Q: What does r2SCAN give for Sm3CuSiS7 (space group P6_3, #173)?
A: The E_form is -1.80 eV/atom.

Q: What does r2SCAN+U give for ordered Ba0.5Ca0.5Fe2O4 (space group P-31m, #162)?
A: The E_form is -2.19 eV/atom.

Task: estimate the r2SCAN result for LaNbO4 (space group P2/c, #13).
Answer: E_form -3.42 eV/atom

Task: estimate the r2SCAN result for KNaTeO3·3H2O (space group P31c, #159).
Answer: E_form -1.30 eV/atom

Task: estimate the r2SCAN+rVV10 result for YbOBr (space group P4/nmm, #129).
Answer: E_form -2.88 eV/atom

Task: estimate the r2SCAN result for MgZnSnO4 (space group Imma, #74).
Answer: E_form -2.13 eV/atom

Q: What does r2SCAN give for Li2Cu2TeO6 (space group C2/m)?
A: The E_form is -1.33 eV/atom.

Task: estimate the r2SCAN+rVV10 result for Ag2CdSiTe2Se2 (space group Fmm2, #42).
Answer: E_form -0.28 eV/atom

Task: estimate the r2SCAN+rVV10 result for BiAsSe3 (space group R3m, #160).
Answer: E_form -0.23 eV/atom

Q: What does r2SCAN give for beta-LiGaO2?
A: The E_form is -2.22 eV/atom.

Task: estimate the r2SCAN+rVV10 result for Fe(H2PO2)3 (space group R-3, #148).
Answer: E_form -1.21 eV/atom

Q: What does r2SCAN give for Sr3ZnON2 (space group P4/mmm, #123)?
A: The E_form is -1.36 eV/atom.